DFT results

1. Li3Cd (Pm-3m, cubic): MACE-MPA-0 (machine-learned potential) (remark: doubtful: the cell and its end members may not have kept one structure) mixing energy relative to Li and Cd in the Fm-3m structure -174.9 meV atom⁻¹